{"compound": "a-InGaZnO4 (cooling rate 270 K/ps)", "system": "O atom (bonded to 1 In, 1 Ga and 1 Zn; 2.88 Å from the defect) at interstitial H (charge -1; as H on metal; nearest metals Ga at 1.6 Å, Ga at 2.0 Å, In at 2.6 Å, Zn at 3.5 Å and Zn at 3.5 Å)", "method": "r2SCAN", "remark": "not checked against measurements; a learned potential made the glass; usually not the lowest form at this charge; without the cell's charged background, about 0.2 eV higher per unit of positive charge; with the core hole its sign may differ", "initial-state O 1s binding-energy shift (relative to its element's mean in the defect-free film) [eV]": -0.50, "initial-state O 1s binding-energy shift (relative to the same atom without the defect) [eV]": -0.06}